Computed values

r2SCAN+rVV10 run on Sn5TeSe4 (I4), (100) surface, ending in Se over Sn, from the bulk band edges finished: E_vac − E_VBM = 4.4 eV
hybrid DFT (HSE06) run on CsUO2(SeO3)Cl (010) surface (P2_1/c, monoclinic), terminated by a half layer of Cs over O, Cl, 2 O, USe, O, O, O, O, USe, 2 O, Cl, O, 2 Cs and O, from the bulk band edges finished: E_vac − E_VBM = 7.4 eV
r2SCAN+rVV10 run on Ag2HgSnTe2Se2 (100) surface (C2, monoclinic), terminated by a half layer of Ag over Te, from the bulk band edges finished: E_vac − E_VBM = 5.0 eV
DFT (r2SCAN) run on HfNb3O6 (11-20) surface (R-3, rhombohedral), terminated by O over O (out of NbO2), NbO (out of NbO2) and NbO, from the bulk band edges finished: E_vac − E_VBM = 5.2 eV